Calculated properties

crystal  case  theory  remark  bond dissociation energy at 0 K [eV]
gas-phase dissociation SiH3(OtBu) → SiH3 + OtBu  -  PBE0-D3(BJ)//ωB97X-D3(BJ)  not checked against measurements  4.47
bond scission in a free Pd(CO) molecule yielding Pd and CO  -  PBE0-D3(BJ)//ωB97X-D3(BJ)  not checked against measurements  1.97
Cl atom loss from gaseous OsO2Cl2 to form OsO2Cl  -  ωB97M-V//ωB97X-D3(BJ)  not checked against measurements  2.45
gas-phase dissociation BiPh3 → BiPh2 + Ph  -  B2GP-PLYP-D3(BJ)//ωB97X-D3(BJ)  not checked against measurements  2.81
Cl atom loss from gaseous FeCl(CO)2 to form Fe(CO)2  -  B2GP-PLYP-D3(BJ)//ωB97X-D3(BJ)  not checked against measurements; the double hybrid and the other functionals disagree; a ground state's spin is unsure; spin-contaminated  3.44
the gas-phase dissociation Si(allyl)F3 → Si(allyl)F2 + F  -  B2GP-PLYP-D3(BJ)//ωB97X-D3(BJ)  not checked against measurements  6.79
F atom loss from gaseous InF2Br to form InFBr  -  CCSD(T)//ωB97X-D3(BJ)  not checked against measurements  4.49
cleavage of the NH2–OH bond in gas-phase NH2OH  parent molecule: hydroxylamine  r2SCAN-D4//ωB97X-D3(BJ)  not checked against measurements  2.43
cleavage of the Ni(CO)–C2H4 bond in gas-phase Ni(C2H4)(CO)  -  PBE0-D3(BJ)//ωB97X-D3(BJ)  not checked against measurements  1.73
O atom loss from gaseous GaO(OH) to form Ga(OH)  -  B2GP-PLYP-D3(BJ)//ωB97X-D3(BJ)  not checked against measurements  3.27
cleavage of the SiCl–SiH3O bond in gas-phase SiCl(OSiH3)  -  r2SCAN-D4//ωB97X-D3(BJ)  not checked against measurements  5.23
Br atom loss from gaseous GaHBr2 to form GaHBr  -  r2SCAN-D4//ωB97X-D3(BJ)  not checked against measurements  3.71
F atom loss from gaseous IF6 to form IF5  -  PBE0-D3(BJ)//ωB97X-D3(BJ)  not checked against measurements  1.14
gas-phase dissociation Ga(SiMe3)Cl2 → Ga(SiMe3)Cl + Cl  -  B2GP-PLYP-D3(BJ)//ωB97X-D3(BJ)  not checked against measurements  4.31
Cl atom loss from gaseous SiFCl to form SiF  -  PBE0-D3(BJ)//ωB97X-D3(BJ)  not checked against measurements  4.60
the gas-phase dissociation SbCl2(OEt) → SbCl(OEt) + Cl  -  r2SCAN-D4//ωB97X-D3(BJ)  not checked against measurements  3.58